Calculated properties

- orthorhombic C6H6O7 [P212121], under an applied pressure of 1 GPa: rVV10 (remark: doubtful) hole mass (harmonic mean over directions) 8.365 m_e
- low cristobalite (silicon(IV) oxide): DFT (r2SCAN) hole mass (harmonic mean over directions) 1.942 m_e
- orthorhombic cesium gold mercury selenide CsAuHgSe2 [Cmme]: DFT-PBEsol hole mass (harmonic mean over directions) 0.519 m_e, shear modulus (Hill average) 6.43 GPa, Young's modulus (Hill average) 17.28 GPa, Poisson's ratio (Hill average) 0.343, longitudinal speed of sound in a polycrystal 1.899 km/s
- tetragonal magnesium tin oxide MgSn3O4 [P4mm]: N12 hole mass (harmonic mean over directions) 1.556 m_e
- LaAlF6 [Fm-3m], +2% uniaxial strain along [110]: rSCAN (remark: doubtful) hole mass (harmonic mean over directions) 5.642 m_e
- triclinic C10H10Cl2CdN6O2 [P-1]: vdW-DF2 (remark: doubtful) hole mass (harmonic mean over directions) 2.621 m_e
- triclinic C9H8ClNO3 [P-1], under an applied pressure of 6 GPa: HSE06+D3 (remark: doubtful) hole mass (harmonic mean over directions) 4.035 m_e
- tetragonal HgCoC4N4Se4 [I-4], under biaxial strain of +1.6% in the (001) plane, other dimensions fixed: HISS hole mass (harmonic mean over directions) 2.767 m_e, largest spin moment on one atom 2.626 μB
- trigonal tin zinc selenide SnZnSe2 [P3m1]: rev-vdW-DF2 (remark: doubtful: the gap is so narrow that the bands may be inverted) hole mass (harmonic mean over directions) 0.130 m_e
- rhombohedral Ge2BiNbO6 [R3], in the Sn2BiNbO6 lattice: HLE17 hole mass (harmonic mean over directions) 0.963 m_e
- monoclinic FeSbTe [P21/c], +0.75% [100] uniaxial strain: DFT (r2SCAN) hole mass (harmonic mean over directions) 0.707 m_e, energy relative to the unstrained cell 0.732 meV/atom, uniaxial stress, positive in tension 1.526 GPa
- tetragonal scandium silver chromium oxide ScAgCr2O8 [I-4m2], under an applied pressure of 4 GPa: DFT (r2SCAN) hole mass (harmonic mean over directions) 1.972 m_e
- rock-salt ZnO [Fm-3m]: PBEsol+D3(BJ) (remark: doubtful) hole mass (harmonic mean over directions) 0.746 m_e [expt.: ZnO (wurtzite, P63mc): hole mass = 0.59 m_e]
- triclinic C16H4Cl4N4 [P-1]: HSE06+D3 (remark: doubtful) hole mass (harmonic mean over directions) 1.343 m_e
- Mg5CdS2Se4 [P1]: DFT (r2SCAN) hole mass (harmonic mean over directions) 0.582 m_e
- Mg2HgZnTe4 [P3m1]: mBEEF hole mass (harmonic mean over directions) 0.216 m_e, median energy of the optical transitions 4.731 eV